According to HSE06 ΔSCF on r²SCAN+rVV10 geometries, a C atom (bonded to 3 H, and to Al of the surface) of intact adsorbed InMe3 on F-covered AlN(0001) (3 F per 4 topmost Al) (adsorption density 1.00 nm⁻²) (remark: its lab check passed, but had no case like this; the slab has an unscreened polarization field; partly dissociated, with a bond stretched by over 18%; the slab's own field lowers the top's lines by roughly 0.55 eV against the substrate's; at best metastable, as a reacted form is lower; a bond of the surface opens) has a C 1s BE (vs. E$_{vac}$ of the adsorbate-free surface, one-point calibration to experiment) of 289.47 eV.
According to PBEsol ΔSCF on r²SCAN+rVV10 geometries, a C atom (bonded to 3 H and C; one of 4 alike) of intact adsorbed Si(OEt)4 on pristine MgO(100) (adsorption density 0.71 nm⁻²) (remark: its lab check passed, but had no case like this) has a C 1s BE (vs. E$_{vac}$ of the adsorbate-free surface, one-point calibration to experiment) of 289.63 eV.
According to PBEsol ΔSCF on r²SCAN+rVV10 geometries, a C atom (bonded to O and Mo, and to O of the surface) of intact adsorbed Mo(CO)6 on hydroxylated wz-ZnO(0001) (5.6 μ-OH nm⁻²) (adsorption density 0.92 nm⁻²) (remark: its lab check passed, but had no case like this; the slab has an unscreened polarization field; the slab's own field lowers the top's lines by roughly 0.2 eV against the substrate's; a bond of the surface opens; less sure, as electrons probably drifted into a level that the hole pulls down) has a C 1s BE (vs. E$_{vac}$ of the adsorbate-free surface, one-point calibration to experiment) of 289.78 eV.
At the r²SCAN ΔSCF on r²SCAN+rVV10 geometries level, a C atom (in C2H6NZr; bonded to 3 H and N; one of 2 alike) of the adsorbed product of the step O-H* + (O)2Zr(NMe2)2* → (O)3Zr(NMe2)* + HNMe2 (earlier: Zr(NMe2)4 binds at O-H and loses NMe2 as HNMe2, then the grafted group loses NMe2 as HNMe2 to another O-H) on hydroxylated m-ZrO$_2$($\bar{1}$11) at a bridging OH coverage of 4.5 nm⁻² (adsorption density 0.75 nm⁻²) (remark: its lab check passed, but had no case like this; the product may have lower forms) shows a C 1s BE (vs. E$_{vac}$ of the adsorbate-free surface, one-point calibration to experiment) of 290.03 eV.